LaFe2As2 (I4/mmm): theory against experiment

Band gap. Experiment gives 0 eV (ThCr2Si2 type, a metal, no gap). Calculations give 0.00 eV with DFT-r2SCAN.